compound  space group  functional  result
orthorhombic PbHfS₃  Pnma  r2SCAN+SOC  undoped Seebeck coefficient with scattering by density of states (900 K) -255 μV/K
SrMnTeO6  P312  r2SCAN+U  calculated least direct gap 3.04 eV; calculated band gap with spin-orbit coupling 2.98 eV